Computed values

With optB88-vdW//r²SCAN+rVV10, we obtain for the reaction O-H* + Hf(NMe2)4 → O-Hf(NMe2)3* + HNMe2 (Hf(NMe2)4 = tetrakis(dimethylamido)hafnium) at a full inhibitor layer of methanesulfonic acid (bound by MeSO3H + OH* → CH3SO3* + H2O; 3.4 per nm²) on amorphous SiO2 surface bearing 4.1 OH groups per nm² (1.45 nm² of surface per supercell) (remark: not checked against measurements; from a constrained structure, not a true saddle; one patch of a glass that a learned potential made; the slab has a lower form) an apparent activation energy relative to the separated reactants of 0.62 eV and a barrier height measured from the adsorbed state of 1.71 eV.